{"compound": "MgScIr₄Ga₂", "space_group": "P4/mmm", "system": "Sn_Ga (site 2 of 2), Sn doping level: 12.5%", "method": "TM", "near-Fermi-level density of states (DOS, window half-width ≈ 0.4 eV) [states/eV per atom]": 0.174}
{"compound": "HfZrSbAs", "space_group": "P-6m2", "system": "neutral Va_Hf, 32 atoms per supercell", "method": "DFT (PBEsol)", "near-Fermi-level density of states (DOS, window half-width ≈ 0.4 eV) [states/eV per atom]": 0.441}
{"compound": "beta′-Mg₉Si₅", "system": "In_Mg (4-fold site), 1 in every 18 substituted", "method": "r²SCAN+SOC", "near-Fermi-level density of states (DOS, window half-width ≈ 0.4 eV) [states/eV per atom]": 0.208}
{"compound": "Mg₃Hf₂TaN₆", "space_group": "C2/m", "system": "neutral Va_Hf, 36 atoms per supercell", "method": "r²SCAN+rVV10", "near-Fermi-level density of states (DOS, window half-width ≈ 0.4 eV) [states/eV per atom]": 0.269}
{"compound": "Sr₄Ni₄Sb₃AsN₂", "space_group": "P1", "method": "HSE06 hybrid DFT", "near-Fermi-level density of states (DOS, window half-width ≈ 0.4 eV) [states/eV per atom]": 0.415}
{"compound": "Ca3Ni4Cu4", "space_group": "I-42m", "system": "Ag substituting for Cu, 1 in 12", "method": "r2SCAN meta-GGA", "near-Fermi-level density of states (DOS, window half-width ≈ 0.4 eV) [states/eV per atom]": 0.654}
{"compound": "Y₃Pd₂", "space_group": "R-3", "system": "neutral Hᵢ, 30 atoms per supercell", "method": "HISS", "near-Fermi-level density of states (DOS, window half-width ≈ 0.4 eV) [states/eV per atom]": 0.737}
{"compound": "Y₂MnPt₃Al₄", "space_group": "P-4m2", "system": "neutral Mn_Pt (4-fold site), 30 atoms per supercell", "method": "HSE06 hybrid DFT", "near-Fermi-level density of states (DOS, window half-width ≈ 0.4 eV) [states/eV per atom]": 0.471, "spin polarization P close to the Fermi level [%]": 2.39, "total spin moment per cell [μ_B]": 15.47, "maximum spin magnetic moment on a single atom [μ_B]": 4.136}
{"compound": "ZrTi₃Mn₂", "space_group": "P4/mmm", "system": "vanadium substituting for manganese, 1 in every 8 substituted", "method": "r2SCAN meta-GGA", "near-Fermi-level density of states (DOS, window half-width ≈ 0.4 eV) [states/eV per atom]": 0.996, "spin polarization P close to the Fermi level [%]": -28.85, "total spin moment per cell [μ_B]": 5.247, "maximum spin magnetic moment on a single atom [μ_B]": 2.866}
{"compound": "MoSi₃C₄", "space_group": "P1", "system": "neutral Va_C (site 1 of 4), 32 atoms per supercell", "method": "AM05", "remark": "doubtful: the cells may differ in a second way, such as a distortion that only some of them made, so their differences needn't come from the stated change", "near-Fermi-level density of states (DOS, window half-width ≈ 0.4 eV) [states/eV per atom]": 0.242}
{"compound": "Co5Ni3", "space_group": "Cmmm", "system": "Rh substituting for Co (site 1 of 3), 1 in 20", "method": "DFT (PBEsol)", "near-Fermi-level density of states (DOS, window half-width ≈ 0.4 eV) [states/eV per atom]": 1.123, "spin polarization P close to the Fermi level [%]": -61.83, "total spin moment per cell [μ_B]": 40.23, "maximum spin magnetic moment on a single atom [μ_B]": 1.721}
{"compound": "Mg₈CuAuO₁₀", "space_group": "P4/m", "method": "r2SCAN meta-GGA", "near-Fermi-level density of states (DOS, window half-width ≈ 0.4 eV) [states/eV per atom]": 0.285}
{"compound": "Ti₂TaNbN₄", "space_group": "I4/mmm", "system": "C_N (next to 1 Nb, 1 Ta and 4 Ti), 1 in every 20 substituted", "method": "r²SCAN+SOC", "near-Fermi-level density of states (DOS, window half-width ≈ 0.4 eV) [states/eV per atom]": 0.412}
{"compound": "Mg₄La₅Al", "space_group": "P4/mmm", "system": "neutral Mg_Al, 40 atoms per supercell", "method": "HSE03", "near-Fermi-level density of states (DOS, window half-width ≈ 0.4 eV) [states/eV per atom]": 0.867}
{"compound": "Ni₄InSb", "space_group": "Cmcm", "method": "vdW-DF-C09", "near-Fermi-level density of states (DOS, window half-width ≈ 0.4 eV) [states/eV per atom]": 0.685}
{"compound": "A15 W", "method": "optB86b-vdW", "near-Fermi-level density of states (DOS, window half-width ≈ 0.4 eV) [states/eV per atom]": 0.439}
{"compound": "FePt₃Ni₁₂", "space_group": "Fmmm", "system": "Co_Ni (next to 8 Ni and 4 Pt), 1 in every 24 substituted", "method": "r2SCAN meta-GGA", "near-Fermi-level density of states (DOS, window half-width ≈ 0.4 eV) [states/eV per atom]": 0.935, "spin polarization P close to the Fermi level [%]": -67.64, "total spin moment per cell [μ_B]": 28.5, "maximum spin magnetic moment on a single atom [μ_B]": 3.260}
{"compound": "TaWS₃Te", "system": "Sb_Te in a sheet, 1 in every 6 substituted", "method": "mBEEF", "near-Fermi-level density of states (DOS, window half-width ≈ 0.4 eV) [states/eV per atom]": 0.459}
{"compound": "NiAs-type CoSb", "method": "DFT-LDA", "near-Fermi-level density of states (DOS, window half-width ≈ 0.4 eV) [states/eV per atom]": 0.739}
{"compound": "V₇Ir", "space_group": "I4/mmm", "system": "Mo_V (site 2 of 3), 1 in every 28 substituted", "method": "HSE06 hybrid DFT", "near-Fermi-level density of states (DOS, window half-width ≈ 0.4 eV) [states/eV per atom]": 0.697}
{"compound": "MgLaNi₂Ga₂", "space_group": "P-3m1", "system": "neutral Va_Mg, 24 atoms per supercell", "method": "DFT (PBEsol)", "near-Fermi-level density of states (DOS, window half-width ≈ 0.4 eV) [states/eV per atom]": 0.667}
{"compound": "damiaoite (PtIn₂)", "system": "Cr_Pt, 1 in every 8 substituted", "method": "TM", "near-Fermi-level density of states (DOS, window half-width ≈ 0.4 eV) [states/eV per atom]": 0.436, "spin polarization P close to the Fermi level [%]": -2.90, "total spin moment per cell [μ_B]": 3.597, "maximum spin magnetic moment on a single atom [μ_B]": 3.455}
{"compound": "CePdP", "space_group": "P63/mmc", "method": "HSE12s", "near-Fermi-level density of states (DOS, window half-width ≈ 0.4 eV) [states/eV per atom]": 0.242, "spin polarization P close to the Fermi level [%]": 13.82, "maximum spin magnetic moment on a single atom [μ_B]": 0.992}
{"compound": "Ca₂PtAuN", "space_group": "P4/mmm", "method": "r²SCAN+SOC", "near-Fermi-level density of states (DOS, window half-width ≈ 0.4 eV) [states/eV per atom]": 0.406}